compound & symmetry & case & functional & remark & result & experiment \\
\hline
CaAg$_2$S$_2$ & P$\bar{3}$m1 & Hg substitutional on Ag (HgAg), 1/18 substitution & PBEsol0 & doubtful & theoretical widest gap near the Fermi level 0.890 eV & - \\
B$_6$P$_5$As & Cm & neutral vacant P site (VP) (site 1 of 5), 24-site supercell & DFT (PBEsol) & doubtful: the cell, or its vacuum, may be too small for this result & theoretical widest gap near the Fermi level 0.497 eV; theoretical gap between filled and empty levels 0.497 eV & - \\
NaAlPH & P63mc & neutral Cu interstitial, 72-atom cell & r2SCAN meta-GGA & - & theoretical widest gap near the Fermi level 2.550 eV; theoretical gap between filled and empty levels 0.000 eV & - \\
Tl$_2$ZrBr$_6$ & R$\bar{3}$ & Pb substitutional on Tl (PbTl), 1/8 substitution & DFT-LDA & doubtful: the moment doesn't fit the electron count, so bands are partly filled on this k-mesh & theoretical widest gap near the Fermi level 2.445 eV; theoretical gap between filled and empty levels 0.000 eV & - \\
Sb$_2$S$_3$ & P$\bar{1}$ & Br substitutional on S (BrS) (site 1 of 6), 1/24 substitution & HSE06+D3(BJ) & doubtful: a missing or small moment may come from starting with too little spin, or none & theoretical widest gap near the Fermi level 1.432 eV; theoretical gap between filled and empty levels 0.000 eV & undoped Sb2S3 (Pnma): band gap = 1.78 eV (298 K, direct) \\
antarcticite (CaH$_{12}$O$_6$Cl$_2$) & - & S substitutional on O (SO) (3-fold site), 1/12 substitution & DD-RSH-CAM & - & theoretical widest gap near the Fermi level 8.208 eV; theoretical gap between filled and empty levels 8.208 eV & - \\
HfSn$_3$O$_8$ & P2 & neutral interstitial H (H$_{\mathrm{i}}$), 24-site supercell & HSE06 hybrid DFT & - & theoretical widest gap near the Fermi level 3.774 eV; theoretical gap between filled and empty levels 0.000 eV & - \\
Al$_3$BP$_3$As & Pmm2 & Sb substitutional on As (SbAs), 1/4 substitution & r²SCAN+D3(BJ) & - & theoretical widest gap near the Fermi level 0.731 eV; theoretical gap between filled and empty levels 0.731 eV & - \\